Computed values

At the DFT-r2SCAN level, a (001)-oriented C54-TiSi2 surface shows a work function Φ of 3.61 eV. Experiment gives TiSi2 (Fddd) a work function of 3.95 eV.

According to a photodiode's simulation (drift-diffusion, with HSE06's gap and AMSET on r²SCAN's bands), La2Sn2O7 pyrochlore (wavelength: 213, thickness: 1200, diameter: 40, bias: 3, gap: HSE06, bands: semilocal) has a photodiode 3 dB bandwidth of 11.07 GHz, a quantum efficiency η at λ = 213 nm of 100 %, a bandwidth-efficiency product of 11.07 GHz and a photodiode saturation current density of 2047.5 A/cm².

At the r²SCAN, from the Fermi surface level, Hf3TiNi2 (Fd-3m, no. 227) shows an average plasma frequency of 2.21 eV.

At the DFT-r2SCAN level, Ti5B4C3 (R-3m, no. 166) shows a bulk modulus B0 of 255 GPa.

According to derived from Eliashberg theory (on r²SCAN's linear response, with PBEsol's spin-orbit correction), LuNi2B2C (I4/mmm, no. 139) (spin-orbit: if heavy) has a defect-free depairing current density jdp of 242 MA/cm².

According to DFT-r2SCAN, a (10-1)-oriented TiSi39C40 surface (Pm, no. 6) (remark: may be polar) has a specific surface energy of 3.92 J/m².

According to DFT-r2SCAN, a (114)-oriented Hg3CdO4 surface (I-42m, no. 121) has a specific surface energy of 0.41 J/m².

At the r²SCAN+rVV10 with independent particles and HSE06's gap, at long wavelengths level, ZrI3 (Pmmn, no. 59) shows a Δn(ω→0) in the IPA of 1.082 and an independent-particle refractive index in the long-wavelength limit of 2.70.

At the DFT-r2SCAN level, Ag (C2/m, no. 12) shows an E_f of 0.03 eV per atom.

At the DFT-r2SCAN level, a (101)-oriented GeO2 surface (Pbcn, no. 60) shows a specific surface energy of 1.46 J/m².

According to r²SCAN+DMFT at 600 K with J = 1.25 eV and a fixed double counting, hexagonal Laves phase MgCo2 (j: 1.25, double counting: fixed, bands: r2scan, kelvin: 600) has a sensitivity of the electrical resistivity to a factor-of-ten decrease in the assumed scattering rate of 43 %, a thermoelectric power factor S²σ of the paramagnetic phase at 600 K from DMFT of 0.1 μW/(cm K²) and a paramagnetic DMFT electronic thermal conductivity at 600 K of 20.0 W m⁻¹ K⁻¹.

At the DFT-r2SCAN level, OsGa2 (I4/mmm, no. 139) shows a calculated density of 12.97 g/cc, a decomposition energy (negative if stable) of 88 meV per atom, an atomization energy per atom of 4.77 eV per atom and a DOS(EF) of 0.01 per eV per atom.

According to r²SCAN+U, MoO(SO4) (P4/n, no. 85) has an E_f of -1.58 eV per atom.

According to r²SCAN+rVV10, a (10-10)-oriented Nd2YIn3O9 surface (P63cm, no. 185) has a specific surface energy of 1.33 J/m².

At the DFT-r2SCAN level, a (321)-oriented Pb3ZnO4 surface (P-43n, no. 218) (remark: perhaps lowered by a distortion) shows a specific surface energy of 0.01 J/m².

According to linear response in r²SCAN, Ti3C2Se (P-3m1, no. 164) has an electron-phonon coupling constant λ (r2SCAN) of 0.26.